When the (201) surface of HgS in C2/c is calculated with DFT-r2SCAN, the surface energy per unit area is 0.2 J m-2.
We ran r²SCAN+U, an upper bound on MgMn₂F₆ in #146 and found that its E_nonpolar − E_polar is 127.2 meV/atom and its ferroelectric switching barrier is 127.2 meV/atom.